Compound; Symmetry; Case; Method; Result
MgGa2SiN4 (100); I-42m; 11.4 Å film; DFT (LDA); ionization potential 6.21 eV
As3Se4; R-3m; two-dimensional structure, 1 layer; r²SCAN+rVV10; cleavage energy Ecl 0.33 J/m²